Computed values

## LiTiRhGe [F4̄3m, no. 216]
PBEsol results
low-frequency dielectric constant: 31.2

## TaOsAgO₆ [P312, no. 149]
HSE06 results
magnetic moment: 0.22 μ_B/atom